Computed values

RPBE on r2SCAN geometries run on Pd2Si (P-62m), W migration by the vacancy mechanism, on Pd's site, paired with a vacancy of Pd (remark: not checked against measurements; activation energies built on it missed their lab check) finished: migration energy along [001] = 1.42 eV, Em (3D), upper bound = 1.87 eV, peak energy of the highest impurity–vacancy exchange step, measured from the most strongly bound impurity–vacancy pair = 1.42 eV
RPBE on r2SCAN geometries run on orthorhombic rhodium monosilicide (RhSi) (No. 62), Cu_Rh, Δμi ≤ 0 and vacancy E_f ≥ 0 as the only bounds on the rich limits, no limits from other compounds (remark: not checked against measurements) finished: heat of solution of bulk copper at the Rh-rich limit = 1.55 eV, heat of solution of bulk copper at the Si-rich limit = -0.03 eV
LC-ωPBE-D3(BJ)/SMD//B3LYP-D4 run on the aqueous cleavage of the Si-Ge bond of Si(OH)2F-GeH3 (a cluster model of SiGe) by OH⁻, 3 further explicit waters, etchant at 1 mol/L, associative path (remark: this method missed its lab check) finished: ΔG of the reactant complex vs. separated reactants (25 °C) = -17.4 kJ mol⁻¹, G(TS1) − G(separated reactants) for Si–O formation at 25 °C = 35.5 kJ mol⁻¹, Gibbs free energy of the first intermediate (adduct) relative to the separated reactants at 25 °C = -19.2 kJ mol⁻¹, Gibbs free energy change ΔG on going from the separated reactants to the second TS (Si–Ge scission) at 25 °C = 3.6 kJ mol⁻¹, second-intermediate free energy referenced to the free reactants (bond broken, entering group bonded to the centre, 25 °C) = -23.5 kJ mol⁻¹, ΔG(TS3, H transfer) vs. separated reactants at 25 °C = -14.0 kJ mol⁻¹
PBEsol ΔSCF on r2SCAN+rVV10 geometries run on amorphous Al2O3 surface with OH at an areal density of 7.2 nm⁻², Cl atom (bonded to Mo) of intact adsorbed MoCl5, coverage = 0.90/nm2 (remark: not checked against measurements; one small patch, and a learned potential made the glass; the surface is metastable, as it has a lower form; less sure, as electrons probably drifted into a level that the hole pulls down) finished: Cl 2p3/2 BE shift (reference: Cl attached to H in HCl vapor) = -3.17 eV